Calculated properties

When a neutral P-on-Mo antisite (next to 5 As and 3 P) in Mo4P3As5 in Cm (36-atom cell) is calculated with DFT (PBEsol), the DOS within ~0.4 eV of E$_F$ is 0.354 states/eV per atom.
When the $\mathrm{B_{i}}^{0}$ defect in AgRuScY in P4mm, #99 (periodic cell with 32 atoms) is calculated with hybrid DFT (HSE06), the DOS within ~0.4 eV of E$_F$ is 0.451 states/eV per atom.